* Cu2In3 (P-3m1), with the lattice vectors of Ni2In3: WC theoretical electronic band gap 0.00 eV
* NbMo2AlC2 (P63/mmc): LAK theoretical electronic band gap 0.00 eV